Simulation summary

Task: estimate the rev-vdW-DF2 result for the reaction BH2Br* → BH2* + Br* on Mo(110) (remark: this method missed its lab check; the saddle is mainly another motion than the bond's breaking).
Answer: reaction barrier measured from the adsorbed reactant 0.03 eV and ETS − E(gas-phase reactant) -2.92 eV

Q: What does PBE0-D3(BJ)//ωB97X-D3(BJ) give for gaseous Ta(NEtMe)3⁻ (doublet, anion of: tris(ethylmethylamido)tantalum) (remark: the ion is at best metastable)?
A: The change in electronic energy from doublet to quartet is 0.27 eV.

Task: estimate the r²SCAN ΔSCF on r²SCAN+rVV10 geometries result for a surface Ru atom (bonded to 9 Ru, and to 2 Si of the adsorbate; 0.1 Å above the adsorbate-free surface's top heavy atom) beside reacted Si2Cl6 (split into ClSi (on Ru), 3 × Cl (on Ru) and Cl2Si (on Ru)) on adsorbate-free Ru (0001) facet (0.99 nm⁻² coverage) (remark: its lab check passed, but had no case like this; other products may be lower).
Answer: Ru 3d5/2 core-electron binding energy (CEBE) from EF on a scale anchored to one measured line 279.70 eV, ΔEB(Ru 3d5/2) relative to the substrate line -0.30 eV, initial-state term of ΔEB(Ru 3d5/2) relative to the substrate line -0.41 eV and ΔBE_final(Ru 3d5/2) vs. substrate peak 0.11 eV

Task: estimate the PW6B95-D3(BJ)//ωB97X-D3(BJ) result for the gas-phase protolysis Mo(CH2CHCH2)Cp(CO)2 + N2H4 → Mo(CH2CHCH2)(NH2NH)(CO)2 + CpH (remark: the same calculation in ωB97M-V missed its lab check on activation energies; the saddle lies below the separated products).
Answer: H(TS) − H(separated reactants) at 298 K on the singlet (S = 0) surface 141.2 kJ/mol

Task: estimate the PBE0-D3(BJ)/SMD//B3LYP-D4 result for the aqueous cleavage of the Si-O bond of Si(OH)2(O⁻)-OSiH3 (a cluster model of SiO2 in an alkali) by water (helped by H3PO4) (with 3 extra explicit water molecules and 1 M etchant, via an associative route) (remark: this method missed its lab check).
Answer: ΔG‡(25 °C, largest rise from reactants or any earlier minimum) 65.6 kJ/mol and log₁₀(k_TST/s⁻¹) per bond (25 °C, [etchant] = 1 M) 1.3

Q: What does HSE06-D3(BJ)//r²SCAN+rVV10 give for the etch step (*Si)2(*SiH)Si(CH3) + HF(g) → (*Si)2SiF(CH3) + *SiH2 (HF breaking the Si-Si dimer bond) on Si(100)-(2×1), with one H on each dimer atom (1.18 nm² cell) (remark: its k-points omit Γ, so the gap may be too wide)?
A: The computed HOMO–LUMO gap of the thin slab before the step, including surface states is 2.11 eV, the position of the slab's highest filled level prior to reaction, with the vacuum level set to zero is -5.35 eV, the slab conduction band minimum (CBM) including surface states, relative to vacuum, before reaction is -3.24 eV, the computed Eg of the thin slab at the TS, surface states included is 2.15 eV and the computed post-reaction thin-slab bandgap (products adsorbed, surface states included) is 2.16 eV.

Task: estimate the r²SCAN+rVV10 result for the band of the scissor of SiH2 bonded to two Si (mixed with the scissor of SiH2 bonded to Si; one mode per cell) at the reacting site after the step Si2H6(g) → Si2H5* + H* (at the two atoms of one dimer (bare Si and bare Si)) on clean Si0.75Ge0.25(001)-2×1 (2.4 nm² surface cell) (remark: not checked against measurements; this method's intensities are noisy on Si and Ge, and weak ones by twofold or more; the product may have lower forms).
Answer: IR intensity per cell with the field normal to the surface 44 km/mol

Q: What does DFT (r2SCAN) give for an In atom (bonded to 5 O; 2.87 Å from the defect) at interstitial H (charge +1; as a hydroxyl; nearest metals Ga at 2.5 Å, In at 2.6 Å, In at 2.7 Å, In at 2.9 Å and Ga at 2.9 Å) in am-InGaZnO4 (remark: such values missed their lab check, which had only other elements; a learned potential made the glass; includes a lasting rearrangement of the glass)?
A: The C_Q(¹¹⁵In) is -204 MHz and the electric field gradient asymmetry parameter is 0.58.

Q: What does RPBE//r²SCAN+rVV10 give for the reaction O-H* + AlCl3 → O-AlCl2* + HCl (first ligand exchange) on OH-covered a-HfO2 with 6.7 OH nm⁻² (1.19 nm² supercell) (remark: not checked against measurements; a more strongly bound state lies off this path; one patch of a glass that a learned potential made)?
A: The E_ads of the unreacted molecule (negative = bound) is -1.57 eV.

Task: estimate the DFT (r2SCAN) result for cleavage on the (310) plane of NiAl in Pm-3m (cut between atomic planes 0.90 Å apart, with Ni and Al outermost on both sides).
Answer: number of broken bonds per unit area 77.3 per nm² and longitudinal elastic constant normal to the plane 267 GPa

Q: What does DFT (LDA) give for antipolar orthorhombic (Pbca) HfO2 with Sr on 3.12% of the cation sites and compensating vacancies on 1.56% of the O sites (clamped to the polar phase's (111) plane at +1% biaxial strain, in its own lowest orientation, one quasi-random Hf31SrO63 cell) (remark: not checked against measurements)?
A: The computed bandgap (counting any defect levels) is 4.1 eV.

Q: What does DFT (LDA) give for polar orthorhombic (Pca21) Hf0.5Zr0.5O2 with Ce on 25% of the cation sites (stress-free, one quasi-random Hf12Zr12Ce8O64 cell) (remark: not checked against measurements; the polar phase is strongly distorted)?
A: The average ion-clamped dielectric constant ε∞ is 5.97.

Q: What does r²SCAN+rVV10 give for the reaction Si-O + H2O → Si-OH + H-O of one molecule with one Si-O bond in HfSiO4 in non-crystalline form (single typical site: bond length 1.62 Å, Si under attack with 4 O neighbors, departing O with 2 Si neighbors and a bond angle of 140°) (remark: barely checked against measurements; a learned potential made the glass; other bonds change too; probably about 0.2 eV too low, to judge by coupled cluster on molecules; the search is unsure in glasses with a metal; the highest of 2 saddles; includes the molecule's move from another atom, where it may react more easily)?
A: The energy barrier relative to the most stable pre-reaction complex at the bond is 2.77 eV.

Task: estimate the HSE06 ΔSCF on r²SCAN+rVV10 geometries result for an Al atom (in CH4Al; bonded to H and C, and to 2 O of the surface) of reacted AlMe (turned into CH4Al (with H from the slab, on O)) on hydroxylated α-Al2O3(0001), with 15.3 bridging OH per nm² (coverage 0.73 per nm²) (remark: its lab check passed, but had no case like this; its calibration, in a metal, may not carry over; other products may be lower).
Answer: binding energy Eb of the aluminum 2p3/2 level with respect to the vacuum level of the surface without adsorbates (calibrated to one measured line) 77.40 eV

Task: estimate the rev-vdW-DF2 result for SiFI2 adsorbed on Ni/Si-terminated NiSi(111).
Answer: shortest interfacial Si–Ni bond, adsorbate Si to surface Ni 2.18 Å, shortest interfacial I–Si bond, adsorbate I to surface Si 2.70 Å, d_F–Si of the adsorbed species 1.61 Å and longest intra-adsorbate Si-I bond length 2.75 Å

Task: estimate the DD-RSH-CAM result for a Cr atom occupying a Ge lattice site (Cr(Ge)) in rutile GeO2 in P42/mnm (remark: this charge state isn't settled).
Answer: distance between Cr and its nearest neighbor O in the +1 charge state 1.85 Å, Δr(Cr) from the lattice site, q = +1 0.06 Å, distance between Cr and its nearest neighbor O in the 0 charge state 1.89 Å, Δr(Cr) from the lattice site, q = 0 0.00 Å, distance between Cr and its nearest neighbor O in the -1 charge state 1.95 Å and Δr(Cr) from the lattice site, q = -1 0.00 Å

Task: estimate the r²SCAN-D4//ωB97X-D3(BJ) result for the gas-phase dissociative electron attachment e⁻ + ZnMe(hfac) → Zn(hfac)⁻ + CH3 (hfac: hexafluoroacetylacetonato) (remark: not checked against measurements).
Answer: minimum energy thermochemically required for the reaction at 0 K 0.70 eV

Task: estimate the detailed balance with unit sticking on r²SCAN+rVV10//rev-vdW-DF2 result for the CH3OH adsorbate on Rh(211) (remark: the same calculation in rev-vdW-DF2 missed its lab check on binding energies; the slab's lower magnetic state isn't used).
Answer: desorption rate constant at 200 °C, log10(k/s⁻¹) 6.0, desorption rate constant at 300 °C, log10(k/s⁻¹) 7.7 and desorption rate constant at 400 °C, log10(k/s⁻¹) 8.8

Q: What does ωB97X-D3(BJ) give for gaseous MoMeCl3⁻ (quartet, anion of: trichloro(methyl)molybdenum)?
A: The Mo-C internuclear distance is 2.103 Å, the shortest Mo–Cl bond length (central atom to ligand) is 2.323 Å, the largest Mo–Cl separation between centre and ligand is 2.393 Å, the smallest C–Mo–Cl bond angle is 96 deg, the max. bond angle C-Mo-Cl is 110 deg and the smallest ∠(Cl–Mo–Cl) is 102 deg.

Q: What does DFT (r2SCAN) give for carbon impurity at the CSL Σ5 (210)[001] symmetric tilt boundary in fcc iridium (solute coverage of one atom per 0.83 nm²) (remark: this method missed its lab check)?
A: The E_seg at the most stable segregation site, relative to an interstitial site in bulk Ir (negative if bound) is -1.70 eV.

Task: estimate the r²SCAN+rVV10 result for wurtzite GaN with Sc on 16.7% of the cation sites ((0001) film at 0% biaxial strain, one quasi-random Ga40Sc8N48 cell).
Answer: mean Z*⊥(Ga), perpendicular to c 2.67 e, mean Z*33 of Ga (3 ∥ c) 2.78 e, mean Z*⊥(Sc), perpendicular to c 3.01 e, mean Z*33 of Sc (3 ∥ c) 3.28 e, mean Z*⊥(N), perpendicular to c -2.72 e and mean Z*33 of N (3 ∥ c) -2.86 e

Task: estimate the r²SCAN+rVV10 result for the reaction Sb (adatom) + Si (top layer) → Sb (top layer) + Si (adatom) (incorporation of an adatom) on clean Si(001)-2×1, strained by +3.0% in its plane (cell area 2.51 nm²) (remark: a bare dimer is flat rather than buckled in some state; on this stretched face a flat dimer may be lower).
Answer: change in the cell's outward dipole (with Sb in the top layer, and the Si atom that it displaced as an adatom nearby, from the slab with Sb as an adatom) -0.04 e Å

Task: estimate the a collision-limit estimate on ωB97M-V//PBE0-D3(BJ) result for the gas-phase reaction TiCl3(NEt2) → TiCl2(NEt2) + Cl (remark: not checked against measurements).
Answer: maximum possible log10 k∞ at 200 °C, k∞ in s⁻¹ -25.7, maximum possible log10 k∞ at 300 °C, k∞ in s⁻¹ -18.2 and maximum possible log10 k∞ at 400 °C, k∞ in s⁻¹ -13.0

Task: estimate the HSE06 on r²SCAN+rVV10 geometries result for La_Hf–V_O complex at the 180° (010) domain wall in orthorhombic Pca2_1 HfO2 (tetragonal distortion in antiphase across a Pbca-like boundary, polar layers not offset, net charge +1, pair at nonpolar parent coordinates (0, 0, 0) and (0.25, -0.25, -0.25), O site of coordination number 3, 53 Å² of boundary per pair, boundary motion with O traversing the cation plane) (remark: not checked against measurements; the defect partly reverses its neighbours; the defect changes its form as the wall passes; a layer can be half reversed, so the wall's places are only nominal; the defect's form is only metastable; a lower path may be missing; a lower form on the path isn't counted; a well on the path isn't counted; uncorrected for its images' field, which can attract the wall).
Answer: energy barrier for the domain wall to step through the defect in the easier direction 1.177 eV and domain-wall step barrier through the defect, harder direction 1.336 eV

Task: estimate the ωB97M-V without VV10//ωB97X-D3(BJ) result for gaseous TaO(NH2) (name: amidooxotantalum) (remark: not checked against measurements; spin-contaminated).
Answer: mean static electronic polarizability ⟨α⟩ 11.8 Å³

Q: What does ωB97M-V/SMD//B3LYP-D4 give for Ti–N bond breaking by HF2⁻(aq) in the Ti(OH)3-NHTi(OH)3 cluster model of an oxidized Ti nitride surface (3 additional explicit water molecules, 1 M etchant, pathway in which the metal first binds the incoming group) (remark: this method missed its lab check; includes the metal's uptake of water; the metal may hold too few waters; forms with a further bridge, which can be much lower, were left out)?
A: The Gibbs free energy of association of the separated reactants into the reactant complex at 25 °C is -1.3 kJ/mol, the Gibbs free energy change at 25 °C from the separated reactants to transition state 1 (Ti-F bond-forming step) is 9.7 kJ/mol, the ΔG of the first intermediate (bond unbroken, new non-aqua ligand on the metal) vs. separated reactants at 25 °C is -42.6 kJ/mol, the G(TS2) − ΣG(isolated reactants) for the Ti–F bond-forming step at 25 °C is -31.6 kJ/mol, the ΔG of the second intermediate vs. separated reactants (bond intact, new ligand other than H2O on the metal, 25 °C) is -84.7 kJ/mol and the TS3 free energy vs. free reactants (Ti-N bond rupture, 25 °C) is -46.3 kJ/mol.

Q: What does DFT (r2SCAN) give for O on C's site next to a vacancy of Si in 4H-SiC in P63mc (on the hexagonal site of C and the quasi-cubic site of Si, net spin 1 μB at charge -1 and 0 μB at charge -2) (remark: the carrier changes its orbital on the way; such barriers missed their lab check, and real ones can be far lower)?
A: The classical barrier for electron capture at charge state -1 (configuration-coordinate diagram) is 0.05 eV, the Marcus activation energy for electron capture by the defect in charge state -1 is 0.07 eV and the Marcus barrier for hole capture in charge state -2 is 2.16 eV.

Task: estimate the DFT (r2SCAN) result for mode I cleavage on (111) in AuAl2 in Fm-3m (fluorite structure, cleaved between atomic layers 1.73 Å apart, both surfaces Al-terminated).
Answer: number of broken bonds per unit area 32.0 per nm² and longitudinal elastic constant normal to the plane 192 GPa

Q: What does r²SCAN+rVV10 give for the reaction O-H* + MoF6 → O-MoF5* + HF at a full inhibitor layer of acetylacetone (enol) (bound by Hacac → C5H7O2* + H*; 0.7 per nm²) on amorphous SiO2 with 4.1 OH per nm² (1.45 nm² cell) (remark: one patch of a glass that a learned potential made; the slab has a lower form)?
A: The transition-state Bader charge of the reacting Mo atom is 3.19 e and the transition-state Bader charge of the reacting F atom is -0.67 e.

Q: What does r²SCAN on HSE06 geometries give for a S atom occupying an O lattice site (S(O)) in bixbyite In2O3 (charge +3, spin 1/2, about C1 symmetry, nucleus: S with 1 O at 1.59 Å and 3 In at 2.51 to 2.63 Å, part of the defect and with the most spin) (remark: this charge is never the stable one)?
A: The CQ(³³S) is 41.5 MHz and the spin-up minus spin-down electron count in the atom's Voronoi cell is 0.391 electrons.

Task: estimate the ωB97M-V/SMD//B3LYP-D4 with no outer waters result for the water-solvated [RuO(OH)4] complex (distorted square-based pyramidal, singlet spin state).
Answer: E(HOMO) -11.274 eV, E_LUMO (possibly a diffuse state) -1.442 eV, Gibbs energy of solvation in a continuum solvent -49.8 kJ/mol and total dipole moment 0.60 D

Task: estimate the DFT (r2SCAN) result for a Ga atom (neighbours O at 1.80, 1.84, 1.89 and 1.89 Å; nearest metal Zn at 2.65 Å; 3.98 Å from the defect) at an O vacancy holding one H (charge 0; as H on metal; the missing O was bonded to 4 Zn; nearest metals Zn at 1.8 Å, Zn at 1.8 Å, Zn at 2.2 Å, Zn at 2.7 Å and Zn at 3.3 Å) in a-GaZnO (Ga:Zn = 1:5) (remark: not checked against measurements; a learned potential made the glass; it may ionize in a larger cell; this method's Ga and In couplings were 30 to 70% too small in two measured radicals; the isotropic part lacks core polarization; this form is never the stable one in HSE06).
Answer: a_iso for ⁶⁹Ga 104 MHz, gallium-69 principal hyperfine value of least magnitude 102 MHz, principal ⁶⁹Ga HFCC (middle in magnitude) 102 MHz and ⁶⁹Ga hyperfine tensor eigenvalue of greatest magnitude 110 MHz